First-principles data

wurtzite zinc monoselenide, under biaxial strain of -1.5% in the (0001) plane / PET-MAD-S 1.6 (machine-learned potential) / energy relative to the unstrained structure: 4.084 meV atom⁻¹ / mean in-plane stress σ∥ (positive = tensile): -1.961 GPa
B2NP [No. 156], uniaxial strain ∥ [1-100]: -0.5% / MACE-MPA-0 (machine-learned potential) / energy relative to the unstrained structure: 0.150 meV atom⁻¹ / tension-positive uniaxial stress: -1.079 GPa